Q: What does r2SCAN+U give for pyrochlore Lu2Ge2O7 [Fd-3m] (temperature: 300)?
A: The largest eigenvalue of κ$_{lat}$ (r2SCAN+U, phonon BTE, T = 300 K) is 4.17 W/(m·K), the κ$_{l}$,avg (300 K, isotopically pure, BTE, r²SCAN+U) is 4.18 W/(m·K), the Γ$_{4ph}$/Γ$_{total}$ of heat-carrying phonons at 300 K (r2SCAN+U, BTE) is 18.6 %, the thermal-conductivity-weighted median phonon mean free path Λ$_{50}$ at 300 K (Boltzmann transport, r2SCAN with Hubbard U) is 26.8 nm, the a-axis lattice thermal conductivity κ$_{lat}$ at 300 K (r2SCAN+U, phonon BTE) is 4.17 W/(m·K) and the r2SCAN+U phonon thermal conductivity in the b direction at 300 K from the Boltzmann transport equation is 4.17 W/(m·K).

Q: What does r2SCAN+rVV10 give for monoclinic Cu$_{2}$ZnGeTeS$_{3}$ [Cm]?
A: The ρ is 5.03 g/cm³, the decomposition energy ΔE$_{d}$ (compound minus competing phases) is 50 meV atom⁻¹ and the E$_{coh}$ is 3.65 eV/atom.

Q: What does DFT-r2SCAN give for tetragonal Fe$_{3}$CoAl$_{4}$ [I4/mmm]?
A: The E$_{form}$ is -0.26 eV/atom.

Task: estimate the Boltzmann equation in r2SCAN result for Rb2Ti2O5 [C2/m] (temperature: 300).
Answer: mean κ$_{lat}$ at T = 300 K obtained by solving the phonon Boltzmann equation with r2SCAN force constants 1.88 W/(m·K), lattice thermal conductivity along the least conductive direction at 300 K (r2SCAN) 1.15 W/(m·K), maximum-to-minimum directional phonon thermal conductivity ratio at 300 K from the r²SCAN functional 2.22, average frequency-normalised phonon broadening at 300 K at the r2SCAN level 5.2 % and fractional contribution of intermode tunnelling to κ$_{ph}$ at T = 300 K from the phonon Boltzmann equation in r2SCAN 15.95 %

Q: What does DFT-r2SCAN give for rhombohedral Sc$_{2}$N [R$\bar{3}$m]?
A: The e-ph-limited resistivity at 300 K, minimised over current direction is 24.07 uOhm cm.

Q: What does DFT-r2SCAN give for orthorhombic SmCoGe [Pnma]?
A: The average volume per atom is 18.5 Å3/atom.

Q: What does r2SCAN, with independent particles give for Co2Ru [Fd-3m]?
A: The k$_{film}$(193 nm) is 1.89, the n (film, λ = 193 nm) is 0.88 and the thickness for OD 3 at 193 nm is 60 nm.

Task: estimate the r2SCAN+U result for spinel MnRh$_{2}$O$_{4}$.
Answer: bulk elastic modulus 189 GPa

Task: estimate the r2SCANh result for Hg2Nb2O7 [Fd-3m] (remark: without LO-TO splitting).
Answer: highest optical phonon frequency at Γ 891 cm⁻¹

Q: What does DFT-r2SCAN give for the (10-10) surface of TiAs [P63/mmc]?
A: The surface energy per unit area is 1.16 J m-2.

Q: What does DFT-r2SCAN give for Co2FeAl [Fm-3m]?
A: The average volume per atom is 11.3 Å3/atom.

Task: estimate the DFT-HSE06 result for orthorhombic Cu$_{2}$SiSe$_{2}$S [Cmc2$_{1}$].
Answer: net magnetization 0.00 μB/atom

Q: What does HSE06+D3 give for tetragonal Sb$_{2}$OTe$_{2}$ [P4/nmm]?
A: The E$_{form}$ is -0.32 eV/atom.

Task: estimate the DFT-r2SCAN result for the (110) face of cubic Tl$_{3}$TaSe$_{4}$ [I$\bar{4}$3m].
Answer: ionization potential 5.45 eV

Q: What does Boltzmann equation in r2SCAN+U give for tetragonal NiFe$_{2}$O$_{4}$ [P4$_{1}$22] (temperature: 300)?
A: The mean phonon Γ/ω at 300 K (r2SCAN+U BTE) is 1.20 % and the relative contribution of phonon coherences to the lattice thermal conductivity at 300 K (BTE, r2SCAN+U) is 2.56 %.

Q: What does DFT-r2SCAN give for orthorhombic Ti$_{2}$SnO$_{6}$ [Pbcn]?
A: The bulk elastic modulus is 220 GPa.

Task: estimate the Boltzmann equation in the hybrid HSE06 result for MgBeSe2 [I-42d].
Answer: HSE06 BTE fraction of phonon thermal conductivity arising from intermode tunneling at 300 K 0.75 %, anisotropy factor κ$_{lat}$(max)/κ$_{lat}$(min) at T = 300 K from the BTE with the HSE06 hybrid functional 1.16, LTC in the most thermally resistive direction at 300 K from the phonon Boltzmann equation at the HSE06 level 17.34 W/(m·K), mean ratio of phonon linewidth to phonon frequency at 300 K from the Boltzmann equation with HSE06 force constants 0.58 % and κ$_{l}$,avg (HSE06, T = 300 K) 19.1 W/(m·K)

Task: estimate the Boltzmann equation in r2SCAN, with In's mass set to 45 result for Ba3In2O6 [I4/mmm] (temperature: 300, grain: 20, mass of: In, mass: 45.0).
Answer: mean LTC at 300 K and 20 nm grain size from BTE calculations with the r2SCAN meta-GGA after changing one element's atomic mass 1.94 W/(m·K)

Task: estimate the DFT-r2SCAN result for rhombohedral ScAlCO [R$\bar{3}$m] (temperature: 300).
Answer: r2SCAN-BTE phonon thermal conductivity at 300 K, maximised over all directions 19.02 W/(m·K), directionally averaged lattice thermal conductivity κ$_{l}$ at 300 K for a monoisotopic composition (Peierls–Boltzmann equation, r2SCAN) 18.28 W/(m·K), proportion of heat-carrying phonon scattering due to four-phonon interactions in an r2SCAN BTE calculation at 300 K 3.9 %, cutoff MFP giving half of the total lattice thermal conductivity at 300 K by the BTE with the r2SCAN meta-GGA 88.8 nm, phononic thermal conductivity κ$_{ph}$ parallel to the crystallographic a axis at 300 K from the BTE at the r2SCAN level 19.02 W/(m·K) and κ$_{ph}$(300 K) parallel to b from the Peierls–Boltzmann equation at the r²SCAN level 19.02 W/(m·K)

Q: What does r2SCAN+rVV10, for one domain at 0 K give for Mg4Te3S [Pmm2]?
A: The unsigned longitudinal piezoelectric modulus d in the c direction is 0.5 pC/N.

Task: estimate the Meep, on r2SCAN result for cubic Ir$_{6}$Al$_{2}$B [Fm$\bar{3}$m].
Answer: wire-grid polarizer extinction ratio at 365 nm 30.6 dB and transmittance of the wire-grid polariser at a wavelength of 365 nm 67 %

Q: What does DFT-r2SCAN give for orthorhombic ZnBe$_{2}$S$_{3}$ [Fdd2]?
A: The ρ is 3.11 g/cm³, the decomposition energy ΔE$_{d}$ (compound minus competing phases) is 19 meV atom⁻¹ and the E$_{coh}$ is 4.11 eV/atom.

Q: What does DFT-r2SCAN give for nickelskutterudite (NiAs$_{3}$) [Im$\bar{3}$]?
A: The net magnetization is 0.00 μB/atom.

Task: estimate the Boltzmann equation in the hybrid HSE06 result for tetragonal Mg$_{2}$SeS [P$\bar{4}$m2].
Answer: HSE06 BTE fraction of phonon thermal conductivity arising from intermode tunneling at 300 K 0.34 %, anisotropy factor κ$_{lat}$(max)/κ$_{lat}$(min) at T = 300 K from the BTE with the HSE06 hybrid functional 1.28, LTC in the most thermally resistive direction at 300 K from the phonon Boltzmann equation at the HSE06 level 16.54 W/(m·K), HSE06 average phonon linewidth-to-frequency ratio at 300 K 0.7 % and κ$_{l}$,avg (HSE06, T = 300 K) 19.63 W/(m·K)

Task: estimate the Meep, on r2SCAN with the gap of HSE06 result for rhombohedral Y$_{6}$WO$_{12}$ [R$\bar{3}$].
Answer: wire-grid polarizer extinction ratio at 193 nm 13.2 dB and transmittance of the wire-grid polariser at a wavelength of 193 nm 47 %

Task: estimate the an optimally tuned hybrid (PBE-based, with a spin-orbit correction) result for monoclinic CsH$_{2}$PO$_{3}$ [P2$_{1}$/c].
Answer: theoretical direct–fundamental bandgap difference (optimally tuned hybrid functional) 0.00 eV

Task: estimate the r2SCAN+rVV10 result for tetragonal SrRh$_{2}$Sn$_{2}$ [P4/nmm].
Answer: bulk elastic modulus 104 GPa

Task: estimate the Boltzmann equation in the hybrid HSE06 result for Hf(CN2)2 [Pbcn].
Answer: HSE06 BTE fraction of phonon thermal conductivity arising from intermode tunneling at 300 K 16.06 %, anisotropy factor κ$_{lat}$(max)/κ$_{lat}$(min) at T = 300 K from the BTE with the HSE06 hybrid functional 1.65, LTC in the most thermally resistive direction at 300 K from the phonon Boltzmann equation at the HSE06 level 1.74 W/(m·K), mean ratio of phonon linewidth to phonon frequency at 300 K from the Boltzmann equation with HSE06 force constants 3.46 % and κ$_{l}$,avg (HSE06, T = 300 K) 2.2 W/(m·K)

Q: What does DFT-r2SCAN give for rhombohedral ZrTi$_{3}$N$_{3}$ [R3m]?
A: The ρ is 5.69 g/cm³, the decomposition energy ΔE$_{d}$ (compound minus competing phases) is 96 meV atom⁻¹, the E$_{coh}$ is 6.54 eV/atom and the Fermi-level density of states is 0.33 per eV per atom.

Task: estimate the r2SCAN, from the Fermi surface result for tetragonal TiV$_{2}$C [P4/nmm].
Answer: mean plasma frequency 2.84 eV

Q: What does phonons alone in r2SCAN, at 300 K give for YMg$_{2}$ Laves phase?
A: The electronic mean free path ℓ at T = 300 K from r²SCAN, with any spin–orbit coupling correction included is 4.2 nm and the ρ$_{ph}$(300 K) is 41.65 uOhm cm.

Task: estimate the Meep, on r2SCAN result for orthorhombic Rb$_{2}$Au$_{4}$Cd$_{5}$ [Fmmm].
Answer: wire-grid polarizer extinction ratio at 193 nm -0.1 dB and transmittance of the wire-grid polariser at a wavelength of 193 nm 13 %